Simulation summary

## a shorted capacitor of polar (Pca21) Hf0.5Zr0.5O2 (001) on Ti-ended TiN(111) and under Ta(110), 8 cation planes thick, ordered alloy, rock-salt TiN and bcc Ta strained to fit the film, abrupt single-domain model, polarization counted from cubic fluorite, polarized toward the top interface
PBEsol on r2SCAN+rVV10 geometries results
remark: not checked against measurements
out-of-plane electric field Ez inside the film (negative if antiparallel to P): 3.7 MV/cm

## parallel bilayer of GaSe-type GaTe midway between AbbA BccB and AbbA CaaC stacking, anion positions in capital letters, lowest atomic plane first
rev-vdW-DF2 results
remark: not checked against measurements; sensitive to the choice of valence shells
E − E(AbbA BccB): 19.96 meV per unit cell
d_int (distance between the layers' facing atomic planes): 3.555 Å

## the aqueous cleavage of the In-P bond of In(OH)2(H2O)-PH2 (a cluster model of InP) by acid hydrolysis with H3O⁺, 2 further explicit waters, etchant at 1 mol/L, hydrolysis
DLPNO-CCSD(T)/CBS//B3LYP-D4 plus ωB97M-V/SMD solvation results
remark: this method missed its lab check; includes the metal's uptake of water; the metal may hold too few waters
G_rel of the reactant complex (RC) at 25 °C, with the infinitely separated reactants set to zero: -45.7 kJ/mol
first-TS Gibbs energy measured from the separated reactants, 3 H transfers, 25 °C: 43.6 kJ/mol
G_INT − ΣG(isolated reactants) at 25 °C for the intact-bond intermediate with nothing new on the metal apart from water: -17.8 kJ/mol
ΔG(isolated reactants → transition state 2) for cleavage of the In–P bond at 25 °C: -6.1 kJ/mol
product-complex free energy at 25 °C, referenced to the free reactants: -25.1 kJ/mol

## amorphous InGaZnO_x (In/Ga/Zn molar ratio 5/1/3), O atom (bonded to 2 In and 2 Zn; 2.95 Å from the defect) at interstitial H (charge -1; as H on metal; nearest metals In at 1.8 Å, In at 1.9 Å, Zn at 2.7 Å, Zn at 3.4 Å and In at 3.4 Å)
LAK on r2SCAN geometries results
remark: such values missed their lab check; a learned potential made the glass; usually not the lowest form at this charge; includes a lasting rearrangement of the glass; the sign means little, as η is near 1
nuclear quadrupole coupling constant C_Q of ¹⁷O: -1.68 MHz

## α-alumina (R-3c, no. 167), rhodium at the aluminum position, charge -3, spin 1/2, about C1 symmetry, nucleus: Al with 3 O at 1.78 Å, 2.29 Å from the atom with the most spin
HSE06 hybrid DFT results
remark: this charge is never the stable one; the isotropic part lacks core polarization
²⁷Al Fermi contact coupling A_iso: -56.0 MHz
b(²⁷Al) = (A∥ − A_iso)/2: -1.53 MHz

## dissociation of Ta(CH3)3Cl2* into Ta(CH3)2Cl2* and CH3* on the Al-terminated Al3Ta(110) slab precovered by CH3CH(CH2)CH3 at 3.6 per nm², surface cell area 1.4 nm²
harmonic transition-state theory on RPBE//rev-vdW-DF2 results
remark: may be too fast, as any rise to the separated fragments isn't counted; DFT didn't follow the whole path
common logarithm of the reaction probability per surface collision from the gas phase at 300 °C, layer blocking not included: -27.8

## C vacancy with added H near the interface of nitrided SiO2 on the polar faces of 4H-SiC, interface 1, nitrided SiO2 against the Si face ((0001)) of 4H-SiC, 3.8 Å into the 4H-SiC
HSE06 hybrid DFT results
remark: one site in one model; shallow levels aren't counted; the passivant doesn't stay bonded at the defect; the defect moves or rebonds away from this site
most stable defect charge state at the valence-band edge of 4H-SiC: 3 e
q at EF = E_CBM (4H-SiC): -1 e

## amorphous InGaZnO_x (In/Ga/Zn molar ratio 3/1/1), O atom (bonded to 3 In; 2.77 Å from the defect) at interstitial H (charge +1; as a hydroxyl; nearest metals In at 2.3 Å, In at 2.6 Å, In at 2.7 Å, In at 2.9 Å and In at 3.3 Å)
HSE06 on r2SCAN geometries results
remark: such values missed their lab check; a learned potential made the glass; includes a lasting rearrangement of the glass
nuclear quadrupole coupling constant C_Q of ¹⁷O: 5.86 MHz

## amorphous In-Zn oxide (In:Zn = 1:2), Zn atom (bonded to 4 O; to 3 O without the defect; 3.42 Å from the defect) at an O vacancy holding one H (charge +1; as H on metal; the missing O was bonded to 1 In and 3 Zn; nearest metals Zn at 1.9 Å, Zn at 2.0 Å, In at 2.3 Å, Zn at 2.6 Å and Zn at 3.4 Å)
r2SCAN meta-GGA results
remark: such values missed their lab check; a learned potential made the glass
nuclear quadrupole coupling constant C_Q of ⁶⁷Zn: 25.5 MHz
quadrupolar asymmetry: 0.26

## the transition state of the gas-phase abstraction Cu(Me-amd) + NH2 → Cu(CH3NC(CH2)NCH3) + NH3, doublet path; Me-amd: N,N'-dimethylacetamidinate
ωB97X-D3(BJ) results
modulus of the imaginary frequency ω‡: 1504 cm^-1
internuclear distance R(Cu–N) of the additional bond between the two reactant fragments: 1.98 Å
Cu-N Mayer bond order (extra bond between the reactants): 0.61
sum of Hirshfeld charges on the atoms of the first reactant: 0.19 e
net spin population (α − β) on the first reactant moiety: 1.01

## a-InGaO (In:Ga = 2:1), Ga atom (bonded to 5 O at 1.85 to 2.07 Å), pristine, quenched model 5
HSE06 on r2SCAN geometries results
remark: such values missed their lab check; a learned potential made the glass
NQCC C_Q for Ga-71: 13.9 MHz

## amorphous InGaZnO_x (In/Ga/Zn molar ratio 2/1/3), In atom (bonded to 4 O at 2.04 to 2.17 Å), pristine, quenched model 3
HSE06 on r2SCAN geometries results
remark: such values missed their lab check, which had only other elements; a learned potential made the glass
¹¹⁵In nuclear quadrupole coupling constant (C_Q): 195 MHz

## cubic BN (F-43m) with S on 6.25% of the N sites (5.3×10²¹ cm⁻³), periodic array of neutral dopants, at the undoped r2SCAN lattice, no spin-orbit coupling
LAK on r2SCAN geometries results
remark: not checked against measurements
impurity scattering potential for electrons (rms matrix element times cell volume) at q = 1.74 Å⁻¹ and 0.00 eV from the conduction band edge: 14 eV Å³

## dissociation of adsorbed SiH3CH3 into adsorbed SiH2CH3 and adsorbed H on Ni-terminated δ-Ni2Si(100), axes ordered b < a < c, at a CH3 precoverage of 7.6 nm⁻², surface cell area 1.05 nm²
r2SCAN+rVV10//rev-vdW-DF2 results
remark: the same calculation in rev-vdW-DF2 missed its lab check on clean surfaces' barriers; the layer rearranges into a higher form than its reference, and a lower one may exist; the search may have missed a lower arrangement of the layer; getting through the layer probably has a higher barrier
activation energy from the adsorbed reactant: 0.32 eV
transition-state energy referenced to the vapor-phase reactant: 0.08 eV

## intermediate in the aqueous oxidation of the Ge-Si bond of GeH2-Si on an edge of a ten-atom cage cut from silicon and capped with H, as on a (100) face, with Si elsewhere (a cluster model of SiGe) by H2O2, 3 further explicit waters, etchant at 1 mol/L, multistep oxidation; at this point: with the bond whole
ωB97M-V/SMD//B3LYP-D4 results
Ge-Si Wiberg bond order (bond to the leaving group): 0.69
IAO partial charge of the central Ge: -0.12 e
q_IAO(leaving Si): 0.39 e

## amorphous In-Ga oxide (In:Ga = 1:2), In atom (bonded to 5 O; to 6 O without the defect; 2.72 Å from the defect) at an O vacancy (charge 0; the missing O was bonded to 1 In and 3 Ga; nearest metals Ga at 1.6 Å, Ga at 1.7 Å, Ga at 2.3 Å, In at 2.7 Å and Ga at 3.2 Å)
r2SCAN meta-GGA results
remark: not checked against measurements; a learned potential made the glass; with the core hole its sign may differ
In 1s BE shift (initial state only) vs. mean In BE of the defect-free film: 0.06 eV
ΔEB(In 1s, initial state) with respect to the same site in the defect-free cell: -0.02 eV

## zinc-blende ZnS(110) surface with one H2S for every top-layer Zn, a third of them dissociated into SH and H, F atom (in F5W; bonded to W; F-W 1.86 Å; one of 4 alike) of the adsorbed product of the step S-H* + WF6 → S-WF5* + HF, surface coverage 0.82 nm⁻²
r2SCAN on r2SCAN+rVV10 geometries results
remark: the surface is metastable, as it has a lower form; the product may have lower forms
Bader atomic charge q(F) in the electronic ground state: -0.61 e
max–min spread in initial-state F 1s chemical shifts among like atoms: 0.22 eV

## anosovite-type tantalum(V) nitride, lithium at the tantalum position, Wyckoff 4c, CN = 6 (N), d_avg = 2.08 Å
DD-RSH-CAM results
remark: this charge state isn't settled
distance between Li and its nearest neighbor N in the +2 charge state: 2.00 Å
Δr(Li) from the lattice site, q = +2: 0.71 Å
distance between Li and its nearest neighbor N in the +1 charge state: 2.08 Å
Δr(Li) from the lattice site, q = +1: 0.36 Å
distance between Li and its nearest neighbor N in the -4 charge state: 2.08 Å
Δr(Li) from the lattice site, q = -4: 0.04 Å

## tetragonal strontium titanate, platinum at the titanium position, net magnetization 1 μB (q = +1), 0 μB (q = 0)
HSE06 hybrid DFT results
remark: depends on the cell's size; may include a distortion of the host itself; such values missed their lab check
emission FWHM at 0 K for electron capture in charge state +1: 0.54 eV

## amorphous Ga-Zn oxide (Ga:Zn = 5:1), Ga atom (neighbours O at 1.82, 1.86, 1.88 and 1.92 Å; nearest metal Zn at 2.94 Å; 3.13 Å from the defect) at interstitial H (charge +1; as a hydroxyl; nearest metals Ga at 2.4 Å, Zn at 2.6 Å, Ga at 2.6 Å, Zn at 3.1 Å and Ga at 3.1 Å)
LAK on r2SCAN geometries results
remark: such values missed their lab check; a learned potential made the glass; includes a lasting rearrangement of the glass
NQCC C_Q for Ga-71: -13.7 MHz
quadrupolar asymmetry: 0.81

## amorphous In-Ga-Zn oxide (In:Ga:Zn = 1:2:1), O atom (bonded to 2 Ga and 1 Zn at 1.83 to 1.99 Å), defect-free, quenched sample 6
HSE06 on r2SCAN geometries results
remark: such values missed their lab check; a learned potential made the glass
nuclear quadrupole coupling constant C_Q of ¹⁷O: -4.95 MHz

## O dangling bond (backed by one Si) with added H near the interface of amorphous SiO2 on monolayer MoS2, depth in a-SiO2 = 0.7 Å, relative to interface 2
HISS results
remark: one site in one model; includes a wider rearrangement of the stack; a lower structure may be missing; the same calculation in HSE06 missed its lab check
binding energy (positive if bound) relative to a free H atom, Fermi level at mid-gap of monolayer MoS2: 4.88 eV
atomic H binding energy (positive if bound), EF at the CBM of single-layer MoS2: 3.80 eV

## single Ni atom adsorbed on clean InP(110)
transition-state theory on rev-vdW-DF2 with r2SCAN+rVV10's prefactor results
remark: the same calculation in r2SCAN+rVV10 missed its lab check on barriers; the adatom is metastable, as it's lower once it enters or rearranges the surface; it lies within the top layers, so is no ordinary adatom
k_hop,2 per path, second-easiest direction (T = 25 °C): 6.4e-11 s⁻¹
k_hop,2 per path, second-easiest direction (T = 100 °C): 2.2e-06 s⁻¹
k_hop,2 per path, second-easiest direction (T = 250 °C): 0.32 s⁻¹
k_hop,2 per path, second-easiest direction (T = 400 °C): 230 s⁻¹

## reaction Cu(hfac)(vtms)* → Cu(vtms)* + hfac* on Al-terminated θ-CuAl2(001) precovered with 1.6 hfac per nm², 1.83 nm² cell, hfac: hexafluoroacetylacetonate, vtms: vinyltrimethylsilane, SiC5H12
harmonic transition-state theory on optB88-vdW//rev-vdW-DF2 results
remark: the same calculation in rev-vdW-DF2 missed its lab check on clean surfaces' barriers; the layer rearranges into a higher form than its reference, and a lower one may exist; may be too fast, as any rise to the separated fragments isn't counted
common logarithm of the reaction probability per surface collision from the gas phase at 300 °C, layer blocking not included: 0.0

## GaAlSb2 (P-4m2, no. 115), fluorine interstitial defect, alloy with ordered site occupancies
DD-RSH-CAM results
distance between F and its nearest neighbor Al in the +1 charge state: 1.73 Å
distance between F and its nearest neighbor Al in the -1 charge state: 1.93 Å

## the reaction TaBr5* → TaBr4* + Br* on Si-terminated TaSi2(10-12) precovered with 3.9 N(CH3)2 per nm², 1.53 nm² cell
rev-vdW-DF2 results
remark: this method missed its lab check on clean surfaces' barriers; the surface itself rearranges
transition-state energy referenced to the vapor-phase reactant: -0.06 eV

## Zr–O bond-breaking reaction of the ZrO2 model cluster Zr(OH)3-OZr(OH)3 with AcOH in water, 3 addl. explicit H2O, 1 M etchant, alt. path (not lowest found), ligand association at the metal first
r2SCAN-D4/SMD//B3LYP-D4 results
remark: this method missed its lab check; the metal has fewer neighbors than in many solids, so may react far more easily than its film; the metal may hold too few waters; ωB97M-V's barriers on metals are below measured ones; forms with a further bridge, which can be much lower, were left out
free energy of activation ΔG_act (25 °C, max. rise from reactants or any prior minimum): 43.1 kJ/mol

## Al0.75Sc0.25N in the flat-layer P6_3/mmc-type hexagonal structure (planarity imposed), with Mg on 8.33% and Ti on 8.33% of cation sites, zero pressure, one Al28Sc12Ti4Mg4N48 SQS
HSE06 on r2SCAN+rVV10 geometries results
remark: not checked against measurements
valence-band-edge shift from the wurtzite phase, referenced to the anions: 0.84 eV
shift of the conduction band minimum from its wurtzite-phase value, referenced to the anions: -0.10 eV

## SiH3 adsorbed on Ru(10-15) with an Si precoverage of 5.9 nm⁻², surface cell area 1.35 nm²
rev-vdW-DF2 results
total net Bader charge summed over the adsorbate atoms: 0.24 e
Δφ on adsorption: -0.21 eV
harmonic ν_max of the adsorbate: 2152 cm^-1

## aqueous cleavage of the Si-Si bond of Si(OH)F-Si on an edge of a ten-atom cage cut from silicon and capped with H, as on a (100) face (a cluster model of silicon) by acid hydrolysis with H3O⁺, 3 further explicit waters, etchant at 1 mol/L, a second alternative to the lowest path found, direct path with no adduct
ωB97M-V/SMD//B3LYP-D4 results
remark: this method missed its lab check; probably too high, as the hydronium must stay beside the bond
free energy of activation ΔG_act (25 °C, max. rise from reactants or any prior minimum): 125.8 kJ/mol

## dimolybdenum carbide (Mo2C) (Pbcn, no. 60), calcium diffusing by the vacancy mechanism, substituting for Mo, with an Mo vacancy partner, cell setting a < c < b
RPBE on r2SCAN geometries results
remark: not checked against measurements; activation energies built on it missed their lab check
migration barrier Em (∥ [001]): 3.58 eV
upper bound on the migration barrier within the (010) plane: 3.63 eV
Em (3D), upper bound: 3.76 eV
energy of the highest solute–vacancy exchange transition state above the lowest-energy solute–vacancy pair: 2.63 eV

## InAl3As4 (P-43m, no. 215), barium at the aluminum position, alloy with ordered site occupancies
HSE06 hybrid DFT results
remark: not checked against measurements
ε(+1/0) − Ev: 0.23 eV
Ec − ε(+1/0): 1.92 eV
ε(0/-1) − Ev: 0.80 eV
Ec − ε(0/-1): 1.35 eV